Simulation summary

crystal; space group; theory; mixing energy relative to In3AlAs4 and In3GaAs4 in the R3m structure [meV per atom]
In9AlGa2As12; Cm; PBE; 0.571